{"formula": "VW8", "sg": "#139", "xc": "r2SCAN", "shortest V–W bond length [Å]": 2.71, "nearest-neighbour W–W distance [Å]": 2.72}
{"formula": "Sc2V2Ge2N", "sg": "#139", "xc": "r2SCAN", "shortest V–N bond length [Å]": 1.99, "shortest Sc–N bond length [Å]": 2.23, "shortest V–Ge bond length [Å]": 2.74}
{"formula": "Ba3Cu2PuO9", "sg": "#12", "xc": "r2SCAN", "shortest Cu–O bond length [Å]": 1.95, "shortest Pu–O bond length [Å]": 1.96, "shortest Ba–O bond length [Å]": 2.70}
{"formula": "SrCaAg4", "sg": "Imm2", "xc": "r2SCAN", "nearest-neighbour Ag–Ag distance [Å]": 2.77, "shortest Ca–Ag bond length [Å]": 3.25, "shortest Sr–Ag bond length [Å]": 3.27}